- tetragonal Mn5GeB2 in I4/mcm, No. 140, (001) face, slab: large: RPBE adsorption energy of COOH by RPBE -0.67 eV, adsorption energy of HCOO by RPBE -0.83 eV, adsorption energy of COOH less that of HCOO by RPBE 0.17 eV
- tetragonal AlAu3ReSi in P4/nmm, No. 129, (001) face, slab: large: RPBE adsorption energy of COOH by RPBE -0.13 eV, adsorption energy of HCOO by RPBE -0.30 eV, adsorption energy of COOH less that of HCOO by RPBE 0.17 eV
- tetragonal InCdCuAgS4 in I-4, No. 82, slab: large: RPBE adsorption energy of COOH by RPBE -0.97 eV, adsorption energy of HCOO by RPBE -0.07 eV
- tetragonal Fe3CrAs4 in P-42m, No. 111, (001) face, slab: large: RPBE adsorption energy of COOH by RPBE 0.32 eV, adsorption energy of HCOO by RPBE 0.27 eV, adsorption energy of COOH less that of HCOO by RPBE 0.05 eV